Compound; Symmetry; System; Theory; Result
Fe3Al2Sn; P-3m1; -; PBEsol+DMFT; "maximum long-time d-shell magnetic moment in the paramagnetic phase 0.458 μB; maximum short-time (τ = 0) d-shell moment 1.700 μB; effective mass enhancement 1.568"
ordered W0.5Mo0.5S2; Cmm2, #35; -; PBEsol+DMFT; "maximum long-time d-shell magnetic moment in the paramagnetic phase 0.073 μB; maximum short-time (τ = 0) d-shell moment 1.720 μB"
Fe3Ru5; P2/m, #10; -; PBEsol+DMFT; "maximum long-time d-shell magnetic moment in the paramagnetic phase 0.968 μB; maximum short-time (τ = 0) d-shell moment 2.080 μB; effective mass enhancement 1.755"
CoAgCu3; R3m, #160; (0001) in-plane biaxial strain of -3%, no out-of-plane cell relaxation; PBEsol+DMFT; "maximum long-time d-shell magnetic moment in the paramagnetic phase 1.030 μB; maximum short-time (τ = 0) d-shell moment 1.678 μB; effective mass enhancement 2.659"
Na3VSSe3; R3m; on the lattice of Ag3VSSe3; PBEsol+DMFT; "maximum long-time d-shell magnetic moment in the paramagnetic phase 0.041 μB; maximum short-time (τ = 0) d-shell moment 1.718 μB"
MgTiCl6; R-3, #148; -; PBEsol+DMFT; "maximum long-time d-shell magnetic moment in the paramagnetic phase 0.000 μB; maximum short-time (τ = 0) d-shell moment 1.281 μB"
Fe6CN2; P-31m, #162; pressurized to 15 GPa; PBEsol+DMFT; "maximum long-time d-shell magnetic moment in the paramagnetic phase 0.747 μB; maximum short-time (τ = 0) d-shell moment 1.928 μB; effective mass enhancement 2.058"
MgZr3Ir2NiIn2; Amm2, #38; -; PBEsol+DMFT; "maximum long-time d-shell magnetic moment in the paramagnetic phase 0.047 μB; maximum short-time (τ = 0) d-shell moment 0.931 μB; effective mass enhancement 1.034"